WC predicts that LuPt [Cmcm, No. 63] (with the lattice vectors of YPt) has a density of states within about 0.2 eV of the Fermi energy of 0.626 states/eV per atom and an average electron speed at the Fermi level of 5.035 10⁵ m/s.
rMS-RPBEl gives CaRh2TlSi [I4mm, No. 107] (pressure: 5 GPa) a density of states within about 0.2 eV of the Fermi energy of 0.391 states/eV per atom.
DFT (PBEsol) predicts that In2Sn [P63/mmc] has a density of states within about 0.2 eV of the Fermi energy of 0.471 states/eV per atom.
DFT (PBEsol) gives fluorite-type cobalt disilicide a density of states within about 0.2 eV of the Fermi energy of 0.343 states/eV per atom, an average electron speed at the Fermi level of 7.513 10⁵ m/s, a directionally averaged bare plasma frequency of 6.465 eV and a ⟨ρλ⟩ (orientational average) of 9.210 10⁻¹⁶ Ω m². Measurements on it find a plasma energy of 5.8 eV (optical).